Simulation summary

cristobalite-type BAsO4, biaxially strained by -1.5% in the (001) plane by PBEsol -> strain component in the direction normal to (001) 1.275 %
GaAlP2 [P-4m2], biaxially strained by +1% in the (001) plane by PBE -> strain component in the direction normal to (001) -0.901 %